monoclinic Ba3LaO4 (C2/m) was studied in r²SCAN, where its electron-phonon resistivity at room temperature along the direction of highest conductivity equals 30.73 μΩ cm.
Within r²SCAN, LiAg4 (I4/m) is found to have an electron-phonon resistivity at room temperature along the direction of highest conductivity of 3.54 μΩ cm, a ρ_max/ρ_min over crystal directions of 1.06, a Ziman resistivity ρ_e-ph at T = 77 K (r²SCAN) of 0.63 μΩ cm, a temperature coefficient of the phonon-limited resistivity at room temperature in r2SCAN of 0.361 % per K, a r2SCAN Drude scattering time τ at room temperature of 24.5 fs and a plasma energy ħω_p (r2SCAN) of 7.43 eV.
hexagonal Mn3Co3Ge2As (P-62m) was studied in GGA-PBEsol, where its electron-phonon resistivity at room temperature along the direction of highest conductivity equals 26.03 μΩ cm, its average transport spin polarization P (phonon scattering only) equals 67 %, its unsigned mean current spin polarisation with phonon scattering alone equals 67 % and its highest spin polarisation of the phonon-limited conductivity along any direction equals 87 %.
Nb3Ga2 (P4/mbm) was studied in GGA-PBEsol, where its electron-phonon resistivity at room temperature along the direction of highest conductivity equals 11.39 μΩ cm, its ρ_max/ρ_min over crystal directions equals 2.07, its Ziman resistivity ρ_e-ph at T = 77 K equals 2.39 μΩ cm, its phonon-limited (1/ρ)(dρ/dT) at room temperature equals 0.370 % per K, its Drude transport lifetime τ_tr at room temperature equals 20.2 fs and its PBEsol plasma energy equals 3.73 eV.
Within GGA-PBEsol, YAlSi (Cmcm) is found to have an electron-phonon resistivity at room temperature along the direction of highest conductivity of 12.42 μΩ cm, a ρ_max/ρ_min over crystal directions of 2.43, a Ziman resistivity ρ_e-ph at T = 77 K of 1.81 μΩ cm, a phonon-limited (1/ρ)(dρ/dT) at room temperature of 0.391 % per K, a Drude transport lifetime τ_tr at room temperature of 16.5 fs and a PBEsol plasma energy of 4.19 eV.
orthorhombic HoAlB4 (Cmmm) was studied in GGA-PBEsol, where its electron-phonon resistivity at room temperature along the direction of highest conductivity equals 6.34 μΩ cm, its ρ_max/ρ_min over crystal directions equals 3.05, its Ziman resistivity ρ_e-ph at T = 77 K equals 0.67 μΩ cm, its phonon-limited (1/ρ)(dρ/dT) at room temperature equals 0.534 % per K, its Drude transport lifetime τ_tr at room temperature equals 25.3 fs and its PBEsol plasma energy equals 4.22 eV.
trigonal CaZn2Al2Ge2 (P-3m1) was studied in r²SCAN, where its electron-phonon resistivity at room temperature along the direction of highest conductivity equals 10.74 μΩ cm, its ρ_max/ρ_min over crystal directions equals 19.04, its Ziman resistivity ρ_e-ph at T = 77 K (r²SCAN) equals 2.39 μΩ cm, its temperature coefficient of the phonon-limited resistivity at room temperature in r2SCAN equals 0.369 % per K, its r2SCAN Drude scattering time τ at room temperature equals 31.1 fs and its plasma energy ħω_p (r2SCAN) equals 3.16 eV.
tetragonal LaNiPO (P4/nmm) (spin-orbit: if heavy) was studied in r²SCAN, where its electron-phonon resistivity at room temperature along the direction of highest conductivity equals 39.56 μΩ cm, its ρ_max/ρ_min over crystal directions equals 165.12, its ρ_ph(77 K) from Ziman's formula (r2SCAN, with any SOC correction) equals 12.16 μΩ cm, its temperature coefficient of the phonon-limited resistivity at room temperature (r2SCAN, with any spin-orbit correction) equals 0.351 % per K, its electron transport relaxation time τ_tr at room temperature (Drude model, r2SCAN, incl. any SOC correction) equals 5.2 fs and its plasma frequency (r2SCAN, with any SOC correction) equals 4.00 eV.
hexagonal Mn3Co3GeSiP (P-6) was studied in GGA-PBEsol, where its electron-phonon resistivity at room temperature along the direction of highest conductivity equals 32.11 μΩ cm, its average transport spin polarization P (phonon scattering only) equals 75 %, its unsigned mean current spin polarisation with phonon scattering alone equals 75 % and its highest spin polarisation of the phonon-limited conductivity along any direction equals 88 %.
tetragonal PdCd (P4/mmm) (spin-orbit: if heavy) was studied in r²SCAN, where its electron-phonon resistivity at room temperature along the direction of highest conductivity equals 2.21 μΩ cm, its ρ_max/ρ_min over crystal directions equals 1.95, its ρ_ph(77 K) from Ziman's formula (r2SCAN, with any SOC correction) equals 0.65 μΩ cm, its temperature coefficient of the phonon-limited resistivity at room temperature (r2SCAN, with any spin-orbit correction) equals 0.347 % per K, its electron transport relaxation time τ_tr at room temperature (Drude model, r2SCAN, incl. any SOC correction) equals 29.1 fs and its plasma frequency (r2SCAN, with any SOC correction) equals 7.17 eV.
hexagonal K7LiTe (P-6m2) was studied in GGA-PBEsol, where its electron-phonon resistivity at room temperature along the direction of highest conductivity equals 8.68 μΩ cm, its ρ_max/ρ_min over crystal directions equals 8.98, its Ziman resistivity ρ_e-ph at T = 77 K equals 2.82 μΩ cm, its phonon-limited (1/ρ)(dρ/dT) at room temperature equals 0.340 % per K, its Drude transport lifetime τ_tr at room temperature equals 39.2 fs and its PBEsol plasma energy equals 3.18 eV.
Within GGA-PBEsol, orthorhombic FeNi2 (Immm) is found to have an electron-phonon resistivity at room temperature along the direction of highest conductivity of 2.09 μΩ cm, an average transport spin polarization P (phonon scattering only) of 89 %, an unsigned mean current spin polarisation with phonon scattering alone of 89 % and a highest spin polarisation of the phonon-limited conductivity along any direction of 95 %.
Within GGA-PBEsol, C14 Laves phase ScTc2 (P63/mmc) is found to have an electron-phonon resistivity at room temperature along the direction of highest conductivity of 66.60 μΩ cm, a ρ_max/ρ_min over crystal directions of 1.17, a Ziman resistivity ρ_e-ph at T = 77 K of 11.99 μΩ cm, a phonon-limited (1/ρ)(dρ/dT) at room temperature of 0.359 % per K, a Drude transport lifetime τ_tr at room temperature of 3.6 fs and a PBEsol plasma energy of 4.28 eV.
Within r²SCAN, rhombohedral Ca2YCu2Si2Se (R-3m) (spin-orbit: if heavy) is found to have an electron-phonon resistivity at room temperature along the direction of highest conductivity of 14.51 μΩ cm, a ρ_max/ρ_min over crystal directions of 672.78, a ρ_ph(77 K) from Ziman's formula (r2SCAN, with any SOC correction) of 2.71 μΩ cm, a temperature coefficient of the phonon-limited resistivity at room temperature (r2SCAN, with any spin-orbit correction) of 0.387 % per K, an electron transport relaxation time τ_tr at room temperature (Drude model, r2SCAN, incl. any SOC correction) of 21.6 fs and a plasma frequency (r2SCAN, with any SOC correction) of 3.22 eV.
Within r²SCAN, orthorhombic CoNi2Ga2Ge (Amm2) (spin-orbit: if heavy) is found to have an electron-phonon resistivity at room temperature along the direction of highest conductivity of 2.64 μΩ cm, a ρ_max/ρ_min over crystal directions of 14.48, a ρ_ph(77 K) from Ziman's formula (r2SCAN, with any SOC correction) of 0.97 μΩ cm, a temperature coefficient of the phonon-limited resistivity at room temperature (r2SCAN, with any spin-orbit correction) of 0.368 % per K, an electron transport relaxation time τ_tr at room temperature (Drude model, r2SCAN, incl. any SOC correction) of 26.0 fs and a plasma frequency (r2SCAN, with any SOC correction) of 5.26 eV.
orthorhombic Sc4As3Se (Cmmm) was studied in r²SCAN, where its electron-phonon resistivity at room temperature along the direction of highest conductivity equals 16.33 μΩ cm.
Within r²SCAN, rhombohedral CsKCl (R3m) (spin-orbit: if heavy) is found to have an electron-phonon resistivity at room temperature along the direction of highest conductivity of 10.72 μΩ cm, a ρ_max/ρ_min over crystal directions of 96.31, a ρ_ph(77 K) from Ziman's formula (r2SCAN, with any SOC correction) of 3.53 μΩ cm, a temperature coefficient of the phonon-limited resistivity at room temperature (r2SCAN, with any spin-orbit correction) of 0.341 % per K, an electron transport relaxation time τ_tr at room temperature (Drude model, r2SCAN, incl. any SOC correction) of 64.2 fs and a plasma frequency (r2SCAN, with any SOC correction) of 2.18 eV.
trigonal Ni3Ga2Al (P-3m1) was studied in r²SCAN, where its electron-phonon resistivity at room temperature along the direction of highest conductivity equals 8.73 μΩ cm.
tetragonal Cu3InS4 (I-42m) was studied in GGA-PBEsol, where its electron-phonon resistivity at room temperature along the direction of highest conductivity equals 23.24 μΩ cm, its ρ_max/ρ_min over crystal directions equals 1.27, its Ziman resistivity ρ_e-ph at T = 77 K equals 4.28 μΩ cm, its phonon-limited (1/ρ)(dρ/dT) at room temperature equals 0.375 % per K, its Drude transport lifetime τ_tr at room temperature equals 13.0 fs and its PBEsol plasma energy equals 3.73 eV.
Within r²SCAN, WC-type vanadium mononitride (spin-orbit: if heavy) is found to have an electron-phonon resistivity at room temperature along the direction of highest conductivity of 19.39 μΩ cm, a ρ_max/ρ_min over crystal directions of 1.10, a ρ_ph(77 K) from Ziman's formula (r2SCAN, with any SOC correction) of 0.64 μΩ cm, a temperature coefficient of the phonon-limited resistivity at room temperature (r2SCAN, with any spin-orbit correction) of 0.578 % per K, an electron transport relaxation time τ_tr at room temperature (Drude model, r2SCAN, incl. any SOC correction) of 94.9 fs and a plasma frequency (r2SCAN, with any SOC correction) of 1.61 eV.
Within r²SCAN, monoclinic Y2Zr2N3 (C2/m) is found to have an electron-phonon resistivity at room temperature along the direction of highest conductivity of 42.26 μΩ cm.
orthorhombic potassium graphite (Fddd) was studied in r²SCAN, where its electron-phonon resistivity at room temperature along the direction of highest conductivity equals 7.05 μΩ cm.
orthorhombic FeNi5 (Cmmm) was studied in GGA-PBEsol, where its electron-phonon resistivity at room temperature along the direction of highest conductivity equals 1.93 μΩ cm, its average transport spin polarization P (phonon scattering only) equals 89 %, its unsigned mean current spin polarisation with phonon scattering alone equals 89 % and its highest spin polarisation of the phonon-limited conductivity along any direction equals 92 %.
RbAg3Au2 (P6/mmm) was studied in GGA-PBEsol, where its electron-phonon resistivity at room temperature along the direction of highest conductivity equals 4.55 μΩ cm, its ρ_max/ρ_min over crystal directions equals 2.65, its Ziman resistivity ρ_e-ph at T = 77 K equals 1.73 μΩ cm, its phonon-limited (1/ρ)(dρ/dT) at room temperature equals 0.341 % per K, its Drude transport lifetime τ_tr at room temperature equals 21.3 fs and its PBEsol plasma energy equals 5.43 eV.